Simulation summary

ΔSCF r²SCAN with transition dipole from the orbitals run on NV⁻ in diamond at (−0.3, −0.3, 0)% strain finished: radiative lifetime = 20.0 ns